Computed values

Calculations on orthorhombic YMo2Si in Cmcm, #63 with r2SCAN meta-GGA yield a ρ_calc of 6.59 g/cm^3, an energy above the lowest-energy combination of other phases of 143 meV atom⁻¹, a cohesive energy (E_coh) of 5.32 eV/atom and a Fermi-level density of states of 0.82 per eV per atom.

With r2SCAN+rVV10, we obtain for rhombohedral RhSn3F3 in R-3c, #167 a ρ_calc of 6.54 g/cm^3, an energy above the lowest-energy combination of other phases of 32 meV atom⁻¹ and a cohesive energy (E_coh) of 4.37 eV/atom.

With r2SCAN meta-GGA, we obtain for Y2GaPb5 in P4/mmm a ρ_calc of 9.82 g/cm^3, an energy above the lowest-energy combination of other phases of 64 meV atom⁻¹, a cohesive energy (E_coh) of 3.51 eV/atom and a Fermi-level density of states of 0.47 per eV per atom.

With r2SCAN+U, we obtain for orthorhombic NiTi2O5 in Cmcm, #63 a ρ_calc of 4.29 g/cm^3 and an energy above the lowest-energy combination of other phases of 34 meV atom⁻¹.

With r2SCAN meta-GGA, we obtain for orthorhombic Mg2AlO2(BO3) in Pbam, #55 a ρ_calc of 3.44 g/cm^3, an energy above the lowest-energy combination of other phases of 2 meV atom⁻¹ and a cohesive energy (E_coh) of 6.07 eV/atom.

With r2SCAN meta-GGA, we obtain for trigonal Ag3In2O4 in P-3m1, #164 a ρ_calc of 7.49 g/cm^3, a cohesive energy (E_coh) of 3.81 eV/atom and a Fermi-level density of states of 0.16 per eV per atom.

Calculations on triclinic In5ZrO6(OH)6 in P1, #1 with r2SCAN meta-GGA yield a ρ_calc of 5.80 g/cm^3, a cohesive energy (E_coh) of 4.46 eV/atom and a Fermi-level density of states of 0.058 per eV per atom.

Calculations on rhombohedral Rb2Na2Se in R-3m, #166 with r2SCAN meta-GGA yield a ρ_calc of 1.99 g/cm^3, an energy above the lowest-energy combination of other phases of 133 meV atom⁻¹, a cohesive energy (E_coh) of 1.88 eV/atom and a Fermi-level density of states of 0.38 per eV per atom.

With vdW-DF-cx, we obtain for tetragonal Mg8GeSb in P4mm, #99 a ρ_calc of 2.71 g/cm^3, an energy above the lowest-energy combination of other phases of 52 meV atom⁻¹ and a Fermi-level density of states of 0.26 per eV per atom.

Calculations on In7AlO12 in P21/c (no spin) with r2SCAN meta-GGA yield a ρ_calc of 6.74 g/cm^3 and a cohesive energy (E_coh) of 4.70 eV/atom.

In the lab, CdSe (F-43m) shows a density of 5.7 g/cm³ (zincblende, 300 K). In the lab, CdSe (P63mc) shows a cohesive energy of 484 kJ/mol, or 2.51 eV per atom (heats of formation). With r2SCAN+rVV10, we obtain for zinc blende CdSe in F-43m, #216 a ρ_calc of 5.60 g/cm^3 and a cohesive energy (E_coh) of 2.74 eV/atom.

With r2SCAN+D4, we obtain for rhombohedral PtSbTe3 in R-3m, #166 a ρ_calc of 8.46 g/cm^3 and a Fermi-level density of states of 0.646 per eV per atom.

Calculations on tetragonal Li2Rh in I4/mcm, #140 with r2SCAN meta-GGA yield a ρ_calc of 3.97 g/cm^3, an energy above the lowest-energy combination of other phases of 100 meV atom⁻¹, a cohesive energy (E_coh) of 2.92 eV/atom and a Fermi-level density of states of 0.25 per eV per atom.

When GeSb4Te7 (P-3m1) is measured, the density is 6.503 g/cm³ (trigonal, calculated from lattice parameters). Calculations on hexagonal GeSb4Te7 in P-3m1, #164 with r2SCAN+rVV10 yield a ρ_calc of 6.35 g/cm^3, an energy above the lowest-energy combination of other phases of 2 meV atom⁻¹ and a cohesive energy (E_coh) of 2.85 eV/atom.

With r2SCAN meta-GGA, we obtain for hexagonal Sc2Be3Zn in P63/mmc, #194 a ρ_calc of 3.66 g/cm^3, an energy above the lowest-energy combination of other phases of 104 meV atom⁻¹, a cohesive energy (E_coh) of 3.65 eV/atom and a Fermi-level density of states of 0.57 per eV per atom.

Calculations on orthorhombic Ti2BN in Cmcm, #63 with r2SCAN meta-GGA yield a ρ_calc of 4.96 g/cm^3, an energy above the lowest-energy combination of other phases of 19 meV atom⁻¹, a cohesive energy (E_coh) of 6.53 eV/atom and a Fermi-level density of states of 0.34 per eV per atom.

With r2SCAN meta-GGA, we obtain for hexagonal Na4PtIn in P63/mmc, #194 a ρ_calc of 3.87 g/cm^3, an energy above the lowest-energy combination of other phases of 58 meV atom⁻¹, a cohesive energy (E_coh) of 2.26 eV/atom and a Fermi-level density of states of 0.36 per eV per atom.

Calculations on monoclinic LiCuO2 in P21/c, #14 with r2SCAN+U yield a ρ_calc of 4.65 g/cm^3 and an energy above the lowest-energy combination of other phases of 52 meV atom⁻¹.

Calculations on monoclinic ordered CsTa0.4Nb0.6O2F2 in Pc, #7 with r2SCAN meta-GGA yield a ρ_calc of 5.42 g/cm^3, an energy above the lowest-energy combination of other phases of 15 meV atom⁻¹ and a cohesive energy (E_coh) of 5.69 eV/atom.

With r2SCAN+rVV10, we obtain for orthorhombic Si3Se2S4 in Fdd2, #43 a ρ_calc of 2.77 g/cm^3, an energy above the lowest-energy combination of other phases of 21 meV atom⁻¹ and a cohesive energy (E_coh) of 4.22 eV/atom.

Calculations on hexagonal LiTc6Ir in P-6m2, #187 with r2SCAN meta-GGA yield a ρ_calc of 11.80 g/cm^3, a cohesive energy (E_coh) of 5.80 eV/atom and a Fermi-level density of states of 0.483 per eV per atom.

Calculations on Bi2MnTiO6 in P21 with r2SCAN meta-GGA yield a ρ_calc of 7.10 g/cm^3, an energy above the lowest-energy combination of other phases of 54 meV atom⁻¹ and a cohesive energy (E_coh) of 4.98 eV/atom.

With r2SCAN meta-GGA, we obtain for rhombohedral InGa12AlN14 in R3, #146 a ρ_calc of 6.02 g/cm^3, an energy above the lowest-energy combination of other phases of 23 meV atom⁻¹ and a cohesive energy (E_coh) of 4.49 eV/atom.

Experimentally, ZrBe2 (P6/mmm) has a density of 4.429 g/cm³ (X-ray density). With r2SCAN meta-GGA, we obtain for hexagonal ZrBe2 in P6/mmm, #191 a ρ_calc of 4.43 g/cm^3, an energy above the lowest-energy combination of other phases of 23 meV atom⁻¹ and a Fermi-level density of states of 0.56 per eV per atom.

In experiments on AuIn2 (Fm-3m), the density is 10.3 g/cm³. Calculations on rhombohedral AuIn2 in R-3m, #166 with r2SCAN meta-GGA yield a ρ_calc of 9.66 g/cm^3, a cohesive energy (E_coh) of 2.93 eV/atom and a Fermi-level density of states of 0.371 per eV per atom.

Calculations on YZrN2 in R-3m with r2SCAN meta-GGA yield a ρ_calc of 6.58 g/cm^3, an energy above the lowest-energy combination of other phases of -8 meV atom⁻¹ and a Fermi-level density of states of 0.23 per eV per atom.

With r2SCAN meta-GGA, we obtain for Hf5O2N5 in C2/m a ρ_calc of 11.86 g/cm^3, an energy above the lowest-energy combination of other phases of 60 meV atom⁻¹, a cohesive energy (E_coh) of 7.44 eV/atom and a Fermi-level density of states of 0.08 per eV per atom.

In the lab, BaNb2O6 (orthorhombic) shows a density of 5.44 g/cm³ (298 K). Calculations on rhombohedral BaNb2O6 in R3m, #160 with r2SCAN meta-GGA yield a ρ_calc of 5.36 g/cm^3, an energy above the lowest-energy combination of other phases of 80 meV atom⁻¹ and a cohesive energy (E_coh) of 6.59 eV/atom.

With r2SCAN meta-GGA, we obtain for tetragonal AgMg2AlS4 in I-42m, #121 a ρ_calc of 2.96 g/cm^3, an energy above the lowest-energy combination of other phases of 7 meV atom⁻¹ and a cohesive energy (E_coh) of 3.99 eV/atom.

With r2SCAN meta-GGA, we obtain for monoclinic CsAlSe2 in C2/c, #15 a ρ_calc of 3.79 g/cm^3, an energy above the lowest-energy combination of other phases of -109 meV atom⁻¹ and a cohesive energy (E_coh) of 3.73 eV/atom.

Experimentally, PbWO4 (I41/a) has a density of 8.3 g/cm³ (scheelite, single crystal). With r2SCAN meta-GGA, we obtain for scheelite-type PbWO4 a ρ_calc of 8.36 g/cm^3, an energy above the lowest-energy combination of other phases of -66 meV atom⁻¹ and a cohesive energy (E_coh) of 5.78 eV/atom.

Calculations on tetragonal Mg5PdSi in P4/mmm, #123 with r2SCAN meta-GGA yield a ρ_calc of 3.15 g/cm^3, an energy above the lowest-energy combination of other phases of 73 meV atom⁻¹, a cohesive energy (E_coh) of 2.73 eV/atom and a Fermi-level density of states of 0.23 per eV per atom.